rev-vdW-DF2 predicts that RuCp2 adsorbed on Ru(0001) precovered with 1.3 (Cp) per nm² (surface cell area 1.59 nm²) (remark: this method missed its lab check on clean surfaces; it binds differently on the clean surface) has a change in adsorption energy from the clean surface (positive if weaker) of 0.43 eV.